At the r2SCAN meta-GGA level, a MnCo4Ga5(110) slab (P4/mmm, tetragonal) (5.9 Å thick layer) (remark: doubtful: the cell isn't fully relaxed) shows a magnetic moment of 0.67 μB/atom.